ZnO, iron interstitial defect, q = +3, 5 unpaired spins
functional: HSE06
nearest-neighbor Fe–O distance: 1.84 Å
Fe–O stretching force constant for the nearest O atom: 14.9 eV/Å²
Fe–O distance (2nd to 3rd nearest O atoms): 1.89 Å
k_stretch(Fe–O) for the 2nd–3rd closest O atoms to Fe: 11.2 eV/Å²
Fe–O distance (4th nearest O atom): 1.95 Å
Fe–O stretching force constant for the 4th nearest O atom: 7.7 eV/Å²